Computed values

Calculations on an O vacancy holding one H in amorphous InGaZnO4 (cooled at 270 K/ps) (Fermi level at the conduction band minimum, against ½O2 and ½H2) with DD-PBE0 (remark: a learned potential made the glass; not checked against measurements; some of its traps are shallow in r2SCAN, and may ionise in a larger cell) yield a standard deviation over sites of the formation energy (charge -1) of 0.64 eV.